indium zinc oxide (amorphous, 5 In per 1 Zn), O atom (bonded to 3 In and 1 Zn at 2.13 to 2.27 Å), undefected host, quenched structure no. 5 by r2SCAN with semicore states (remark: such values missed their lab check; a learned potential made the glass) => quadrupole coupling C_Q of ¹⁷O -2.81 MHz
gallium zinc oxide (amorphous, 1 Ga per 1 Zn), O atom (bonded to 2 Ga and 1 Zn; 2.82 Å from the defect) at an O vacancy holding one H (charge -1; as H on metal; the missing O was bonded to 1 Ga and 2 Zn; nearest metals Ga at 1.7 Å, Zn at 2.0 Å, Zn at 2.3 Å, Zn at 2.8 Å and Ga at 3.6 Å) by HSE06 on r2SCAN geometries (remark: such values missed their lab check; a learned potential made the glass; it may ionize in a larger cell; metals trap two of the electrons) => quadrupole coupling C_Q of ¹⁷O 5.17 MHz
gallium zinc oxide (amorphous, 2 Ga per 1 Zn), O atom (bonded to 3 Ga at 1.81 to 1.88 Å), undefected host, quenched structure no. 4 by LAK on r2SCAN geometries (remark: such values missed their lab check; a learned potential made the glass) => quadrupole coupling C_Q of ¹⁷O 4.70 MHz
amorphous In-Ga oxide (In:Ga = 1:5), O atom (bonded to 1 In and 2 Ga; 3.76 Å from the defect) at an O vacancy (charge +2; the missing O was bonded to 3 Ga; nearest metals Ga at 2.1 Å, Ga at 2.3 Å, Ga at 2.7 Å, Ga at 2.7 Å and Ga at 3.8 Å) by LAK on r2SCAN geometries (remark: such values missed their lab check; a learned potential made the glass; the sign means little, as η is near 1) => quadrupole coupling C_Q of ¹⁷O -3.29 MHz